Calculated properties

## Cu2 La3 Ni7 in C2/m, Ni-site Ag (AgNi) (6-fold site), site fraction 1/21
vdW-DF results
electronic DOS in a window of about ±0.4 eV centered on the Fermi energy: 0.668 states/eV per atom

## F4 Li1 Na2 in Fd-3m
GGA-PBEsol results
electronic DOS in a window of about ±0.4 eV centered on the Fermi energy: 1.817 states/eV per atom

## Co5 Fe4 Ni7 in P2/m, neutral missing Fe atom (VFe) (site 4 of 4), cell size N_atoms = 32
r2SCAN+rVV10 results
electronic DOS in a window of about ±0.4 eV centered on the Fermi energy: 0.712 states/eV per atom
spin polarization near EF: -62.65 %
net spin magnetization integrated over the cell: 48.25 μ_B
maximum site-projected spin moment: 3.099 μ_B

## A15 Nb3Si, Nb-site Cu (CuNb), site fraction 1/24
SG4 results
electronic DOS in a window of about ±0.4 eV centered on the Fermi energy: 0.888 states/eV per atom